Simulation summary

According to r2SCAN+rVV10, AlGeTe (No. 166) has a B/G ratio of 1.54, a longitudinal speed of sound of 3.67 km s⁻¹, a shear sound velocity of 2.17 km s⁻¹, an average sound speed v_avg of 2.40 km s⁻¹, a Debye temp. of 235 K and a minimum lattice thermal conductivity of 0.48 W/(m K). At the r2SCAN level, SrFeAuP (No. 129) (remark: metallic, and in good metals electrons carry most of the heat) shows a B/G ratio of 2.06, a longitudinal speed of sound of 3.92 km s⁻¹, a shear sound velocity of 2.13 km s⁻¹, an average sound speed v_avg of 2.38 km s⁻¹, a Debye temp. of 258 K and a minimum lattice thermal conductivity of 0.61 W/(m K). At the r2SCAN level, FePd7 (No. 225) (remark: metallic, and in good metals electrons carry most of the heat) shows a B/G ratio of 3.02, a longitudinal speed of sound of 4.87 km s⁻¹, a shear sound velocity of 2.34 km s⁻¹, an average sound speed v_avg of 2.63 km s⁻¹, a Debye temp. of 319 K and a minimum lattice thermal conductivity of 0.89 W/(m K). At the r2SCAN+rVV10 level, PtP2S6 (R3) shows a B/G ratio of 1.69, a longitudinal speed of sound of 3.78 km s⁻¹, a shear sound velocity of 2.18 km s⁻¹, an average sound speed v_avg of 2.42 km s⁻¹, a Debye temp. of 262 K and a minimum lattice thermal conductivity of 0.60 W/(m K).